Simulation summary

With ωB97M-V//ωB97X-D3(BJ), we obtain for the dissociation of AsF5 into AsF4 and F in the gas phase (remark: not checked against measurements; unsure, as CCSD(T) disagrees) a bond dissociation energy at 0 K of 4.20 eV.
With PBE0-D3(BJ)//ωB97X-D3(BJ), we obtain for the gas-phase dissociation FeOF2 → FeOF + F (remark: not checked against measurements; the double hybrid and the other functionals disagree; a ground state's spin is unsure) a bond dissociation energy at 0 K of 3.41 eV.
Calculations on the dissociation of GaOBr into GaBr and O in the gas phase with B2GP-PLYP-D3(BJ)//ωB97X-D3(BJ) (remark: not checked against measurements) yield a bond dissociation energy at 0 K of 3.20 eV.
With ωB97M-V//ωB97X-D3(BJ), we obtain for the gas-phase dissociation SiI(OMe)3 → Si(OMe)3 + I (remark: not checked against measurements) a bond dissociation energy at 0 K of 3.62 eV.
With CCSD(T)//ωB97X-D3(BJ), we obtain for the reaction Si2H5Cl(g) → SiH2Cl(g) + SiH3(g) (parent molecule: chlorodisilane) (remark: not checked against measurements) a bond dissociation energy at 0 K of 3.24 eV.
Calculations on In–PH3 bond cleavage in gas-phase In(PH3) with CCSD(T)//ωB97X-D3(BJ) (remark: not checked against measurements) yield a bond dissociation energy at 0 K of 0.03 eV.
With CCSD(T)//ωB97X-D3(BJ), we obtain for the gas-phase dissociation Te(OH)(OEt) → Te(OEt) + OH (remark: not checked against measurements) a bond dissociation energy at 0 K of 2.91 eV.
Calculations on the CHFCHCF2 + F dissociation channel of the isolated CF3CH=CHF molecule (parent molecule: (E)-1,3,3,3-tetrafluoropropene) with B2GP-PLYP-D3(BJ)//ωB97X-D3(BJ) (remark: not checked against measurements) yield a bond dissociation energy at 0 K of 4.92 eV.
With B2GP-PLYP-D3(BJ)//ωB97X-D3(BJ), we obtain for the dissociation of VBr3 into VBr2 and Br in the gas phase (remark: not checked against measurements; an electronic state is unsure) a bond dissociation energy at 0 K of 2.77 eV.
With ωB97M-V//ωB97X-D3(BJ), we obtain for the gas-phase dissociation B(allyl)Cl2 → B(allyl)Cl + Cl (remark: not checked against measurements) a bond dissociation energy at 0 K of 4.54 eV.
With PBE0-D3(BJ)//ωB97X-D3(BJ), we obtain for the gas-phase dissociation Zr(iPr)(OMe)3 → Zr(iPr)(OMe)2 + OCH3 (remark: not checked against measurements) a bond dissociation energy at 0 K of 4.86 eV.
With B2GP-PLYP-D3(BJ)//ωB97X-D3(BJ), we obtain for the gas-phase dissociation AlCl3(NMe3) → AlCl2(NMe3) + Cl (remark: not checked against measurements) a bond dissociation energy at 0 K of 5.38 eV.
With B2GP-PLYP-D3(BJ)//ωB97X-D3(BJ), we obtain for the gas-phase dissociation CuBr2 → CuBr + Br (remark: not checked against measurements; the double hybrid and the other functionals disagree) a bond dissociation energy at 0 K of 1.30 eV.
Calculations on the gas-phase dissociation WCl5(SMe) → WCl5 + SMe with ωB97M-V//ωB97X-D3(BJ) (remark: not checked against measurements; far from the other functionals) yield a bond dissociation energy at 0 K of 1.14 eV.
Calculations on the dissociation of IrF2(NH2) into IrF(NH2) and F in the gas phase with B2GP-PLYP-D3(BJ)//ωB97X-D3(BJ) (remark: not checked against measurements; a ground state's spin is unsure; spin-contaminated) yield a bond dissociation energy at 0 K of 3.84 eV.
With PBE0-D3(BJ)//ωB97X-D3(BJ), we obtain for the dissociation of SnBrI2 into SnI2 and Br in the gas phase (remark: not checked against measurements) a bond dissociation energy at 0 K of 1.70 eV.
With B2GP-PLYP-D3(BJ)//ωB97X-D3(BJ), we obtain for the gas-phase dissociation SiH2(NEt2)2 → SiH2(NEt2) + NEt2 (remark: not checked against measurements) a bond dissociation energy at 0 K of 3.94 eV.
With ωB97M-V//ωB97X-D3(BJ), we obtain for the gas-phase dissociation (CF3)2CHOH → CF3CHOH + CF3 (parent molecule: hexafluoroisopropanol) (remark: not checked against measurements) a bond dissociation energy at 0 K of 3.84 eV.
With r2SCAN-D4//ωB97X-D3(BJ), we obtain for the gas-phase dissociation SiH2(vinyl) → SiH2 + C2H3 (remark: not checked against measurements) a bond dissociation energy at 0 K of 3.37 eV.
Calculations on the dissociation of MoI5 into MoI4 and I in the gas phase with B2GP-PLYP-D3(BJ)//ωB97X-D3(BJ) (remark: not checked against measurements) yield a bond dissociation energy at 0 K of 1.15 eV.
Calculations on the gas-phase dissociation BH(NMe3) → B(NMe3) + H with B2GP-PLYP-D3(BJ)//ωB97X-D3(BJ) (remark: not checked against measurements; a ground state's spin is unsure) yield a bond dissociation energy at 0 K of 3.56 eV.
With r2SCAN-D4//ωB97X-D3(BJ), we obtain for the gas-phase dissociation SnCl3(NEt2) → SnCl3 + NEt2 (remark: not checked against measurements) a bond dissociation energy at 0 K of 2.21 eV.
With PBE0-D3(BJ)//ωB97X-D3(BJ), we obtain for the gas-phase dissociation MoMe(CO)3 → MoMe(CO)2 + CO (remark: not checked against measurements) a bond dissociation energy at 0 K of 1.84 eV.
Calculations on the dissociation of NbO2Cl into NbOCl and O in the gas phase with r2SCAN-D4//ωB97X-D3(BJ) (remark: not checked against measurements) yield a bond dissociation energy at 0 K of 6.83 eV.
With r2SCAN-D4//ωB97X-D3(BJ), we obtain for the gas-phase dissociation HNEtMe → NEtMe + H (parent molecule: ethylmethylamine) (remark: not checked against measurements) a bond dissociation energy at 0 K of 3.69 eV.
With PBE0-D3(BJ)//ωB97X-D3(BJ), we obtain for the gas-phase dissociation GaCpMe → GaCp + CH3 (remark: not checked against measurements) a bond dissociation energy at 0 K of 0.32 eV.
Calculations on the gas-phase dissociation W(vinyl)F5 → W(vinyl)F4 + F with PBE0-D3(BJ)//ωB97X-D3(BJ) (remark: not checked against measurements) yield a bond dissociation energy at 0 K of 4.09 eV.
Calculations on the dissociation of SnH2(OH)2 into SnH(OH)2 and H in the gas phase with ωB97M-V//ωB97X-D3(BJ) (remark: not checked against measurements) yield a bond dissociation energy at 0 K of 3.08 eV.
Calculations on the reaction Co(PF3)3(g) → Co(PF3)2(g) + PF3(g) with r2SCAN-D4//ωB97X-D3(BJ) (remark: not checked against measurements; the double hybrid and the other functionals disagree) yield a bond dissociation energy at 0 K of 1.80 eV.
Calculations on Sr–OH bond cleavage in gas-phase Sr(OH) with CCSD(T)//ωB97X-D3(BJ) (remark: not checked against measurements) yield a bond dissociation energy at 0 K of 4.03 eV.
With CCSD(T)//ωB97X-D3(BJ), we obtain for the dissociation of AlOF into AlF and O in the gas phase (remark: not checked against measurements) a bond dissociation energy at 0 K of 4.15 eV.
Calculations on the gas-phase dissociation TaCl3(NEtMe) → TaCl2(NEtMe) + Cl with r2SCAN-D4//ωB97X-D3(BJ) (remark: not checked against measurements; a ground state's spin is unsure) yield a bond dissociation energy at 0 K of 4.72 eV.